DFT results

GGA-PBE run on ordered PbZr₀.₅Ti₀.₅O₃ [#99] (remark: doubtful: it includes the strain energy of another functional's geometry) finished: ΔE relative to I4mm = -11.34 meV atom⁻¹
PET-OMat-S (machine-learned potential) run on tin monophosphide [#194], wurtzite input cell finished: ΔE relative to I4mm = 59.53 meV atom⁻¹